{"formula": "bare tetragonal SrTiO3(001), TiO2-ended", "case": "ordered monolayer of the carboxylic acid C7H6O2 (R-COOH → RCOO* + H*, R = phenyl, H* on a surface anion)", "xc": "optB88-vdW on rev-vdW-DF2 geometries", "remark": "this kind of calculation missed its lab check", "SAM packing density with the lowest energy per adsorbate (2.2 vs 3.3 vs 4.95) [molecules/nm²]": 3.30}
{"formula": "bare (0001)-oriented rhenium surface", "case": "ordered monolayer of the carboxylic acid C11H5F17O2 (R-COOH → RCOO* + ½ H2, R = 1H,1H,2H,2H-perfluorodecyl)", "xc": "rev-vdW-DF2", "remark": "this kind of calculation missed its lab check", "SAM packing density with the lowest energy per adsorbate (2.54 vs 3.05 vs 3.81) [molecules/nm²]": 3.05}
{"formula": "diamond(111), with one H on each top C atom", "case": "ordered monolayer of the alkene C14H28 (C-H* + R-CH=CH2 → C-CH2CH2R*, R = dodecyl)", "xc": "rev-vdW-DF2", "remark": "this kind of calculation missed its lab check", "SAM packing density with the lowest energy per adsorbate (3.65 vs 4.56 vs 5.21) [molecules/nm²]": 4.56}
{"formula": "bare rutile TiO2(110)", "case": "ordered monolayer of the thiol C6H5F9S (R-SH → RS* + H*, R = 1H,1H,2H,2H-perfluorohexyl, H* on a surface anion)", "xc": "r2SCAN+rVV10 on rev-vdW-DF2 geometries", "remark": "this kind of calculation missed its lab check; sensitive to the slab's thickness; at one density or more, protons moved, so the layer isn't quite the equation's product", "SAM packing density with the lowest energy per adsorbate (2.09 vs 2.61 vs 3.49) [molecules/nm²]": 2.09}
{"formula": "bare (111)-oriented silver surface", "case": "ordered monolayer of the amine C10H6F17N (R-NH2 → RNH2*, R = 1H,1H,2H,2H-perfluorodecyl)", "xc": "rev-vdW-DF2", "remark": "this kind of calculation missed its lab check", "SAM packing density with the lowest energy per adsorbate (2.32 vs 2.78 vs 3.47) [molecules/nm²]": 2.32}
{"formula": "bare (111)-oriented iridium surface", "case": "ordered monolayer of the thiol C6HF5S (R-SH → RS* + ½ H2, R = pentafluorophenyl)", "xc": "rev-vdW-DF2", "remark": "this kind of calculation missed its lab check; at one density or more, a ring has leant over, and binds through its carbons", "SAM packing density with the lowest energy per adsorbate (2.62 vs 3.14 vs 3.93) [molecules/nm²]": 2.62}
{"formula": "adsorbate-free RuAl(110)", "case": "ordered monolayer of the thiol C12H26S (R-SH → RS* + ½ H2, R = dodecyl)", "xc": "rev-vdW-DF2", "remark": "this kind of calculation missed its lab check; r2SCAN+rVV10's magnetism here may be an artefact", "SAM packing density with the lowest energy per adsorbate (3.19 vs 3.99 vs 5.32) [molecules/nm²]": 3.99}
{"formula": "bare WC(0001), ending in W", "case": "ordered monolayer of the amine C4H11N (R-NH2 → RNH2*, R = butyl)", "xc": "rev-vdW-DF2", "remark": "this kind of calculation missed its lab check", "SAM packing density with the lowest energy per adsorbate (3.9 vs 4.55 vs 5.47) [molecules/nm²]": 3.90}
{"formula": "clean monoclinic ZrO2(-111)", "case": "ordered monolayer of the phosphonic acid C7H9O3P (R-PO(OH)2 → RPO3H* + H*, R = benzyl, H* on a surface anion)", "xc": "optB88-vdW on rev-vdW-DF2 geometries", "remark": "this kind of calculation missed its lab check; at one density or more, a proton has passed between the heads, so the equation gives their average form; at one density or more, protons moved, so the layer isn't quite the equation's product", "packing density with the lower energy per molecule (2.25 vs. 4.51) [molecules/nm²]": 2.25}
{"formula": "OH/NH-terminated β-Si3N4(0001) (6.0 and 6.0 nm⁻², respectively)", "case": "ordered monolayer of the silanetriol C7H10O3Si (O-H* + R-Si(OH)3 → O-Si(OH)2R* + H2O, R = benzyl)", "xc": "r2SCAN+rVV10 on rev-vdW-DF2 geometries", "remark": "this kind of calculation missed its lab check; the silanes aren't cross-linked", "packing density with the lower energy per molecule (2 vs. 4) [molecules/nm²]": 2.00}
{"formula": "bare (100)-oriented copper surface", "case": "ordered monolayer of the carboxylic acid C12H22O2 (R-COOH → RCOO* + ½ H2, R = undec-10-enyl)", "xc": "optB88-vdW on rev-vdW-DF2 geometries", "remark": "this kind of calculation missed its lab check", "SAM packing density with the lowest energy per adsorbate (3.94 vs 4.51 vs 5.26) [molecules/nm²]": 5.26}
{"formula": "bare Rh(111)", "case": "ordered monolayer of the phosphonic acid C11H26NO3P (R-PO(OH)2 → RPO3H* + ½ H2, R = 11-aminoundecyl)", "xc": "optB88-vdW on rev-vdW-DF2 geometries", "remark": "this kind of calculation missed its lab check", "SAM packing density with the lowest energy per adsorbate (3.22 vs 4.02 vs 4.6) [molecules/nm²]": 4.02}
{"formula": "bare TiN(100)", "case": "ordered monolayer of the alcohol C8H18O (R-OH → RO* + ½ H2, R = octyl)", "xc": "BEEF-vdW on rev-vdW-DF2 geometries", "remark": "this kind of calculation missed its lab check", "SAM packing density with the lowest energy per adsorbate (3.2 vs 3.74 vs 4.48) [molecules/nm²]": 3.74}
{"formula": "bare (110)-oriented niobium surface", "case": "ordered monolayer of the thiol C10H5F17S (R-SH → RS* + ½ H2, R = 1H,1H,2H,2H-perfluorodecyl)", "xc": "r2SCAN+rVV10 on rev-vdW-DF2 geometries", "remark": "this kind of calculation missed its lab check", "SAM packing density with the lowest energy per adsorbate (2.61 vs 3.26 vs 3.72) [molecules/nm²]": 3.26}
{"formula": "bare wurtzite ZnO(10-10)", "case": "ordered monolayer of the phosphonic acid C10H6F17O3P (R-PO(OH)2 → RPO3H* + H*, R = 1H,1H,2H,2H-perfluorodecyl, H* on a surface anion)", "xc": "BEEF-vdW on rev-vdW-DF2 geometries", "remark": "this kind of calculation missed its lab check", "SAM packing density with the lowest energy per adsorbate (1.99 vs 2.39 vs 2.98) [molecules/nm²]": 2.98}
{"formula": "bare α-Al2O3(1-102)", "case": "ordered monolayer of the phosphonic acid C8H19O3P (R-PO(OH)2 → RPO3H* + H*, R = octyl, H* on a surface anion)", "xc": "r2SCAN+rVV10 on rev-vdW-DF2 geometries", "remark": "this kind of calculation missed its lab check; at one density or more, protons moved, so the layer isn't quite the equation's product", "packing density with the lower energy per molecule (2.74 vs. 4.11) [molecules/nm²]": 4.11}
{"formula": "clean monoclinic HfO2(001)", "case": "ordered monolayer of the phosphonic acid C11H26NO3P (R-PO(OH)2 → RPO3H* + H*, R = 11-aminoundecyl, H* on a surface anion)", "xc": "r2SCAN+rVV10 on rev-vdW-DF2 geometries", "remark": "this kind of calculation missed its lab check; at one density or more, protons moved, so the layer isn't quite the equation's product; at one density or more, includes a rearrangement of the surface", "packing density with the lower energy per molecule (2.53 vs. 3.79) [molecules/nm²]": 2.53}
{"formula": "adsorbate-free NiAl(110)", "case": "ordered monolayer of the phosphonic acid C6H2F5O3P (R-PO(OH)2 → RPO3H* + ½ H2, R = pentafluorophenyl)", "xc": "rev-vdW-DF2", "remark": "this kind of calculation missed its lab check", "SAM packing density with the lowest energy per adsorbate (2.89 vs 3.46 vs 4.33) [molecules/nm²]": 2.89}
{"formula": "hydroxylated rutile SnO2(110), with 4.7 terminal OH and 4.7 bridging OH per nm²", "case": "ordered monolayer of the aminosilane C8H21NSi (O-H* + R-SiMe2(NMe2) → O-SiMe2R* + HNMe2, R = butyl)", "xc": "r2SCAN+rVV10 on rev-vdW-DF2 geometries", "remark": "this kind of calculation missed its lab check; sensitive to the slab's thickness", "packing density with the lower energy per molecule (2.33 vs. 3.11) [molecules/nm²]": 2.33}
{"formula": "bare (111)-oriented nickel surface", "case": "ordered monolayer of the phosphonic acid C11H25O4P (R-PO(OH)2 → RPO3H* + ½ H2, R = 11-hydroxyundecyl)", "xc": "rev-vdW-DF2", "remark": "this kind of calculation missed its lab check", "SAM packing density with the lowest energy per adsorbate (3.21 vs 3.85 vs 4.81) [molecules/nm²]": 4.81}
{"formula": "α-quartz SiO2(0001) slab with a geminal hydroxyl coverage of 9.7 OH/nm²", "case": "ordered monolayer of the silanetriol C11H27NO3Si (O-H* + R-Si(OH)3 → O-Si(OH)2R* + H2O, R = 11-aminoundecyl)", "xc": "BEEF-vdW on rev-vdW-DF2 geometries", "remark": "this kind of calculation missed its lab check; the silanes aren't cross-linked; at one density or more, includes a rearrangement of the surface", "packing density with the lower energy per molecule (3.25 vs. 4.87) [molecules/nm²]": 3.25}
{"formula": "bare (111)-oriented gold surface", "case": "ordered monolayer of the phosphonic acid C18H39O3P (R-PO(OH)2 → RPO3* + H2, R = octadecyl)", "xc": "optB88-vdW on rev-vdW-DF2 geometries", "remark": "this kind of calculation missed its lab check; without the herringbone reconstruction", "SAM packing density with the lowest energy per adsorbate (3.43 vs 3.92 vs 4.58) [molecules/nm²]": 4.58}
{"formula": "adsorbate-free RuO2(110)", "case": "ordered monolayer of the carboxylic acid C9H18O2 (R-COOH → RCOO* + H*, R = octyl, H* on a surface anion)", "xc": "rev-vdW-DF2", "remark": "this kind of calculation missed its lab check; r2SCAN+rVV10's magnetism here may be an artefact; at one density or more, not every molecule is bonded to the surface; at one density or more, protons moved, so the layer isn't quite the equation's product; at one density or more, without spin, though the layer may be magnetic", "SAM packing density with the lowest energy per adsorbate (2.55 vs 3.4 vs 5.1) [molecules/nm²]": 2.55}
{"formula": "bare (111)-oriented platinum surface", "case": "ordered monolayer of the phosphonic acid C18H39O3P (R-PO(OH)2 → RPO3H* + ½ H2, R = octadecyl)", "xc": "BEEF-vdW on rev-vdW-DF2 geometries", "remark": "this kind of calculation missed its lab check; at one density or more, includes a rearrangement of the surface", "SAM packing density with the lowest energy per adsorbate (3.75 vs 4.28 vs 5) [molecules/nm²]": 3.75}